DFT results

Formula; Space group; Theory; Width of hyperbolic range [eV]; Mean interband ε2 from 800 to 2500 nm
Y3Zn7Ga4; #12; r²SCAN; 0.00; 42
Rh3IrZn4; P4/mmm; r²SCAN; 0.00; 13
NbPd2Zn3; #123; r²SCAN; 0.00; 40
CaNiAl; Pnma; r²SCAN; 0.00; 38
Mo3Cr; #65; r²SCAN; 0.00; 58
MgIn2Sn3; #65; r²SCAN; 0.00; 56
SrAu2Ga2; #129; r²SCAN; 0.00; 40
YPd2Zn2; #139; r²SCAN; 0.00; 42
ordered CaGa0.75Al0.25; #25; r²SCAN; 0.64; 18
Nb6AlSn; #38; r²SCAN; 0.00; 53
ZrMo5; #12; r²SCAN; 0.00; 44
Ni7AsP2; #139; r²SCAN; 0.04; 43
Mg5Ni; #12; r²SCAN; 0.00; 45
La2RuZn3; #166; r²SCAN; 0.00; 41
Sc2RuGa2; #12; r²SCAN; 0.00; 36
TaNb2W; #123; r²SCAN; 0.00; 12
MgZn11Ga; C2/m; r²SCAN; 0.00; 101
CaPd4In6; #187; r²SCAN; 0.00; 51
Sc2Rh3Zn2; #12; r²SCAN; 0.00; 40
Ti2PdAl3; #194; r²SCAN; 0.00; 39
Ca2Au3In4; #62; r²SCAN; 0.00; 46
Rh2PtSb; #71; r²SCAN; 0.00; 38
ZrNb2; P63/mmc; r²SCAN; 0.00; 54
Ni6Zn2Ge; P-62m; r²SCAN; 0.00; 46